Calculated properties

a-Al2O3/β-Ga2O3(-201), O atom (bonded to 3 Al at 1.76 to 2.04 Å; 1.7 Å from the defect's centre; 3.5 Å into the amorphous Al2O3 from the interface) at an O vacancy (charge +2; 1.9 Å into the amorphous Al2O3 from the interface) in a stack by r2SCAN ΔSCF on HSE06 geometries (remark: atoms' shifts narrowly missed their lab check; one small model of the interface; the glass has partly ordered; includes this model's interface dipole) → core-level O 1s binding-energy shift (relative to the mean line inside the β-Ga2O3 without the defect) 1.05 eV